DFT results

Within SevenNet-0+D3(BJ) (machine-learned potential), CH₈N₄O₄Te (P1̄) ((100)-plane biaxial strain: -2%) is found to have a volume of 9.3 Å³ per atom.

Within PBEsol+SOC, FeS₃U (Cmcm) is found to have a density of states within about 0.2 eV of the Fermi level of 1.349 states/eV per atom, a largest spin moment on one atom of 1.497 μB and a largest orbital moment on one atom, in size of 1.760 μB.

Within PBEsol+D3(BJ), KLiTlSb (R3m) is found to have a bulk modulus of 22 GPa.

LuMgNi₂P₂ (P3̄m1) (with the lattice vectors of MgLaNi₂P₂) was studied in r²SCAN, where its density of states within about 0.2 eV of the Fermi level equals 0.595 states/eV per atom.

Pt₆SnTi (P4/mmm) was studied in r²SCAN+rVV10, where its density of states within about 0.2 eV of the Fermi level equals 0.315 states/eV per atom.

Within MS-B86bl, BiRh₄Zn₃ (I4/mmm) is found to have a density of states within about 0.2 eV of the Fermi level of 0.252 states/eV per atom.

Within MACE-MPA-0 (machine-learned potential), RuTi₂ (P3̄m1) is found to have an elastic constant C44 of 81.61 GPa, a Poisson's ratio (Hill average) of 0.353, a longitudinal speed of sound in a polycrystal of 5.862 km/s, a transverse speed of sound in a polycrystal of 2.796 km/s and an elastic Debye temperature of 378.9 K.

Within vdW-DF, ReSSe₅Ti₂ (Cm) is found to have a computed band gap of 0.00 eV.